DFT results

Task: estimate the r2SCAN meta-GGA result for P at the Σ9 (114)[1-10] symmetric tilt grain boundary in fcc Rh (substituting for Rh 1.4 Å from the boundary plane, one solute atom per 1.23 nm²) (remark: this method missed its lab check).
Answer: segregation energy ΔE_seg from a bulk Rh substitutional site (negative if bound) -0.80 eV